Simulation summary

## Cu<sub>2</sub>PbCl<sub>6</sub> (R3, No. 146)
rVV10 results
remark: without LO-TO splitting
highest phonon wavenumber at q = 0 (without LO–TO splitting): 298 1/cm

## ScZrRh6 (P4/mmm)
vdW-DF3-opt1 results
remark: doubtful: it includes the strain energy of another functional's geometry
formation enthalpy: -0.7 eV/atom

## Sr<sub>2</sub>TiRuO<sub>6</sub> (Fm-3m, No. 225)
SCAN results
remark: doubtful: it includes the strain energy of another functional's geometry
formation enthalpy: -2.9 eV/atom

## CsAgMgTe<sub>2</sub> (I-4m2, No. 119)
DFT (PBEsol) results
formation enthalpy: -0.8 eV/atom

## Mg<sub>2</sub>C<sub>3</sub> (Pnnm, No. 58), -3.6% biaxial strain in the (001) plane, other dimensions held
BEEF-vdW results
calculated band gap: 2.0 eV

## GaB<sub>2</sub>N<sub>2</sub>P (I-4m2, No. 119)
DD-r2SCANH results
calculated band gap: 2.1 eV

## Nb4VCrC2N4 (Cm), +1.5% biaxial strain in the (100) plane
optB88-vdW results
DOS within ~0.4 eV of E<sub>F</sub>: 0.408 states/eV per atom

## Ba<sub>2</sub>Cu<sub>2</sub>In (Immm, No. 71)
PET-MAD-S 1.6 (machine-learned potential) results
volume: 28 Å^3/atom

## ZnGePAs (R3m, No. 160)
DFT (PBEsol) results
min. optical phonon freq. at Γ (imag. as negative): 64.32 1/cm

## CsAgCdO<sub>2</sub> (C2/m, No. 12)
rVV10 results
remark: doubtful: it includes the strain energy of another functional's geometry
formation enthalpy: -0.9 eV/atom

## Ag<sub>2</sub>AlBS<sub>4</sub> (I-4, No. 82)
mTASK results
electron band mass: 0.42 m0

## In<sub>4</sub>Al<sub>4</sub>SbAs<sub>7</sub> (R3m, No. 160)
PET-MAD-S 1.6 (machine-learned potential) results
formation enthalpy: -0.4 eV/atom

## Hg<sub>2</sub>Pb<sub>2</sub>TeSe<sub>3</sub> (Fmm2, No. 42)
MGGAC results
electron band mass: 0.26 m0

## KAlS<sub>2</sub> (P-4m2, No. 115)
DFT (PBEsol) results
min. optical phonon freq. at Γ (imag. as negative): 77.77 1/cm
mean high-frequency relative permittivity: 3.885
mean long-wavelength refractive index: 1.971
linear birefringence (e-ray index minus o-ray index): -0.113

## Nb<sub>3</sub>VO<sub>10</sub> (P1, No. 1)
hybrid DFT (HSE06) results
formation enthalpy: -2.6 eV/atom

## VMoS<sub>4</sub> (Amm2, No. 38), on the lattice of WMoS4
HSE06+D3(BJ) results
calculated band gap: 0.0 eV

## La<sub>2</sub>Zn<sub>2</sub>AlGa (Cm, No. 8)
N12 results
formation enthalpy: -0.5 eV/atom

## SnSe<sub>2</sub> (R-3m, No. 166), at 6 GPa
r2SCAN+rVV10 results
relative volume change: -12.68 %

## InGa4As5 (I-4m2)
PET-OMat-S+D3(BJ) (machine-learned potential) results
min. optical phonon freq. at Γ (imag. as negative): 44.31 1/cm
directionally averaged lattice thermal conductivity κ<sub>L</sub> at room temperature: 15.56 W/m-K
300 K lattice thermal conductivity (LTC) transverse to the c axis: 17.92 W/m-K
average lattice thermal conductivity of the isotopically pure crystal at room temperature: 15.70 W/m-K

## Sc<sub>2</sub>Te (I4/mmm, No. 139)
BEEF-vdW results
volume: 23 Å^3/atom

## Ag (Fm-3m), +3% biaxial strain in the (111) plane
SCC-DFTB (tight binding) results
calculated band gap: 0.0 eV
measured: unstrained Ag (Fm-3m): band gap 0 eV (a metal, no gap)

## Y<sub>4</sub>PAsBi<sub>2</sub> (P2/m, No. 10), on the lattice of Sc4PAsBi2
DFT (r2SCAN) results
min. optical phonon freq. at Γ (imag. as negative): 73.97 1/cm

## TiHfGaAl (Pmmm, No. 47)
DFT (r2SCAN) results
volume: 17 Å^3/atom

## K3SbSe3 (R3m)
DFT (PBEsol) results
harmonic average of the effective mass of holes over crystal directions: 1.019 m0
polycrystalline shear modulus in the Voigt-Reuss-Hill approximation: 6.83 GPa
modulus of elasticity (Hill average): 17.75 GPa
elastic tensor component C<sub>11</sub>: 20.85 GPa
elastic tensor component C<sub>12</sub>: 6.14 GPa